Simulation summary

crystal	case	theory	remark	result
non-crystalline In–Ga–Zn oxide with [In]:[Ga]:[Zn] = 1:1:2	O atom (neighbours Zn at 1.85 Å (which has 3 O), Zn at 2.02 Å (4 O), Zn at 2.02 Å (4 O), In at 2.14 Å (5 O)), quenched sample #7, defects: none, rearranged to lower energy, broadening: 1 eV, energy calibration: measured ZnO peak	r²SCAN with a full core hole	such values missed their lab check; a learned potential made the glass	O K-edge absorption onset at a cross section of 0.25 Mb 532.27 eV; E_centroid (O K-edge XAS, 528–548 eV) 538.74 eV; energy position of peak 1 of 3 in the O K-edge X-ray absorption near-edge structure 534.5 eV; O K-edge absorption peak energy (2nd of 3 peaks) 537.4 eV; photon energy at the 3rd of 3 O K-edge absorption maxima 542.2 eV
surface reaction SiH3CH3_ad → SiH2CH3_ad + H_ad on Si-terminated WSi2(112) (tetragonal phase) in the presence of 16.9 coadsorbed F per nm²	slab cell with a surface area of 1.24 nm²	optB88-vdW//rev-vdW-DF2	the same calculation in rev-vdW-DF2 missed its lab check on clean surfaces' barriers; the surface itself rearranges; the layer rearranges into a lower form than its reference; the layer has a lower arrangement that the search missed; counts from the reactant's rearranged layer; the top may be too high, as its layer is in a higher form than the reactant's; may include a further rebuilding of the surface	activation energy (E_a) relative to the adsorbed reactant state 1.85 eV
gaseous Ru(acac)(CO)2	name: (acetylacetonato)dicarbonylruthenium	G0W0@ωB97X-D3(BJ)//ωB97X-D3(BJ)	not checked against measurements	BE of occupied level 19 (levels counted from the highest, degeneracies grouped) 15.5 eV; BE of occupied level 20 (levels counted from the highest, degeneracies grouped) 15.5 eV; BE of occupied level 21 (levels counted from the highest, degeneracies grouped) 15.8 eV; BE of occupied level 22 (levels counted from the highest, degeneracies grouped) 16.3 eV; BE of occupied level 23 (levels counted from the highest, degeneracies grouped) 16.8 eV; BE of occupied level 24 (levels counted from the highest, degeneracies grouped) 17.8 eV
reaction Ru(acac)* + H* → Ru* + Hacac* on Al/Ru-terminated RuAl(110)	Hacac: acetylacetone (enol), acac: acetylacetonate	r²SCAN+rVV10//rev-vdW-DF2	this method puts whole depositions too far uphill; the slab's lower magnetic state isn't used	energy change of the surface reaction, each species adsorbed on its own 0.93 eV